Simulation summary

formula & symmetry & system & theory & remark & result & experimental value \\
\hline
Zr6FeGa2 & P-62m & (11-20) surface & r2SCAN & - & γ_surf 1.65 J/m^2 & - \\
TiNi₄Zn₃ & Pmma & - & r2SCAN & - & magnetic moment per atom 0.00 μB/atom & - \\
NaCl-type indium arsenide & - & - & r2SCAN & - & width of the transparency window above the lowest plasmon 0.00 eV; width of the photon-energy interval showing hyperbolic behaviour 0.00 eV; C* 8; lightness L* 80.8; CIELAB a* -2; yellowness (b*) -7 & - \\
chalcopyrite copper aluminum disulfide & I4̄2d & - & r2SCAN+rVV10 & - & volumetric mass density 3.54 g/cm3; formation energy with respect to competing phases -54 meV atom⁻¹; crystal binding energy relative to isolated atoms 4.47 eV/atom & density 3.47 g/cm³ (chalcopyrite) \\
V₃MoO₆ & R3 & gap: own, wavelength: 589, thickness: 50 & r2SCAN with independent particles and r2SCAN's gap, at long wavelengths & - & n(0) (IPA) 4.96; Δn(ω→0) in the IPA 2.522 & - \\
2H-BaNiO3 & P63/mmc & (30-31) surface, no spin & r2SCAN & may be polar & γ_surf 1.11 J/m^2 & - \\
Mn₅FeCo₄ & P4/mmm & - & r2SCAN & - & K0 170 GPa & - \\
rhombohedral antimony telluride & - & - & vdW-DF-cx & - & volumetric mass density 6.53 g/cm3; formation energy with respect to competing phases -31 meV atom⁻¹; DOS at EF 0.00 per eV per atom & density 6.5 g/cm³ (300 K) \\
KNb₂S₄ & Imm2 & wavelength: 1240, thickness: 10 & r2SCAN, from the optical spectrum & - & Drude plasma frequency 2.19 eV & - \\
MoBr₂Cl₃ & P1̄ & - & r2SCAN+U+rVV10 & - & shear modulus G 8 GPa; elastic modulus 20 GPa & - \\
double perovskite lanthanum magnesium titanate & - & - & r2SCAN & - & theoretical EP at the smallest direct gap 0.09 eV & - \\
La₂ThS₅ & Pnma & - & r2SCAN & - & K0 72 GPa & - \\
Mg₂ZrO₄ & C2/m & - & r2SCANh & - & atomic volume 12.8 Å³/atom & - \\
Ca₃Cu₂(AsO₄)₄ & P1 & - & strained cells' levels (r2SCAN, without spin-orbit coupling) & - & electron deformation potential 1.0 eV & - \\
PrAuSb2 & P4/nmm & - & optB86b-vdW & - & volumetric mass density 9.52 g/cm3; formation energy with respect to competing phases 21 meV atom⁻¹; DOS at EF 0.34 per eV per atom & - \\
NiGa₅ (211) surface & I4/mcm & NM calculation & PBEsol & - & γ_surf 0.92 J/m^2 & - \\